DFT results

## Pb2ZnSnS4 (space group R-3m)
LDA results
volume: 21.7 Å³/atom

## Nb2Mo5Co (space group Pmmm)
PBEsol results
remark: without LO-TO splitting
highest zone-center phonon: 268 cm-1

## Mn2FePtNi2 (space group P4mm)
LDA results
remark: doubtful: it includes the strain energy of another functional's geometry
formation energy: 0.11 eV/atom

## Hg3RbNa2BiAs (space group P3m1)
PBEsol results
computed band gap: 0.00 eV